DFT results

1. ScNaS<sub>2</sub> (R-3m), ε_[11-20] = +3%, uniaxial: GGA-PBEsol (remark: without LO-TO splitting) highest-frequency Γ mode without LO–TO splitting 331 cm^-1
2. AgFeTaO<sub>6</sub> (P312): HSE largest atomic spin magnetic moment 3.102 μB
3. NbLa<sub>3</sub>O<sub>7</sub> (Cmcm): DD-RSH-CAM+SOC calculated energy gap 5.42 eV [lab value: NbLa3O7 (phase not stated): band gap 3.9 eV (powder)]
4. CuAg<sub>7</sub> (R-3m): GFN1-xTB (tight binding) volume per atom 18.3 Å^3/atom
5. WTa<sub>3</sub> (Immm), shear strain of +3.6% between the [100] and [010] directions: HSE12s+SOC average DOS within approximately ±0.2 eV of the Fermi level 0.794 states/eV per atom, mean Fermi speed 5.152 10⁵ m/s, strain energy per atom 4.869 meV per atom, shear component of the stress tensor 2.502 GPa
6. IBr3 (P-1), at 3 GPa: rev-vdW-DF2 (remark: doubtful) effective mass of electrons 0.22 mₑ
7. Al<sub>3</sub>In<sub>2</sub>As<sub>4</sub>Sb (I-4m2): PET-MAD-S 1.6 (machine-learned potential) lowest q = 0 optical phonon frequency ν<sub>opt</sub> (minus sign if imaginary) 48.84 cm^-1
8. CrAu2 (Pnma), at 12 GPa: r²SCAN average DOS within approximately ±0.4 eV of the Fermi level 0.490 states/eV per atom, largest atomic spin magnetic moment 3.689 μB